DFT results

| Formula | Space group | System | Functional | Remark | Average nearest-neighbor outward relaxation at the defect site [Å] | Greatest distance moved by any host atom [Å] |
|---|---|---|---|---|---|---|
| Ta$_3$NiS$_6$ | #182 | neutral nickel antisite on the tantalum site (site 2 of 2), 40-atom simulation cell | r²SCAN | - | 0.007 | 0.070 |
| TlCr5S8 | C2/m | neutral S vacancy (site 3 of 4), 28-atom cell | r²SCAN | not the ground state | 0.128 | 0.367 |
| InAl$_4$P$_4$As | #160 | neutral indium vacancy, 40-atom simulation cell | r²SCAN | - | -0.174 | 0.273 |
| Ti$_6$CN$_2$O$_3$ | #2 | neutral titanium vacancy (next to 1 C, 2 N and 3 O), 36-atom simulation cell | r²SCAN | - | 0.081 | 0.144 |
| Fe4Co2Pt5Ni5 | Amm2 | neutral Ni-on-Co antisite (next to 4 Fe and 8 Ni), 32-atom cell | r²SCAN | - | -0.001 | 0.022 |
| YFe$_4$Ni$_8$ | #12 | neutral iron vacancy, 26-atom simulation cell | r²SCAN | - | -0.035 | 0.118 |
| CsAgSnCl6 | P312 | neutral Cl vacancy, 27-atom cell | HSE | - | 0.483 | 1.187 |
| Sn$_2$GeSi$_5$ | #156 | neutral silicon antisite on the germanium site (site 2 of 2), 64-atom simulation cell | r²SCAN | - | -0.032 | 0.038 |